Simulation summary

Task: estimate the DFT-r2SCAN result for an O atom (bonded to 2 Ga and 1 Zn at 1.81 to 1.99 Å) in amorphous InGaZnO<sub>4</sub> with a low mass density of 4.75 g cm⁻³ (non-defective cell, melt-quench realization 6) (remark: such values missed their lab check; a learned potential made the glass).
Answer: quadrupole coupling C_Q of ¹⁷O 4.87 MHz and field-gradient asymmetry η 0.66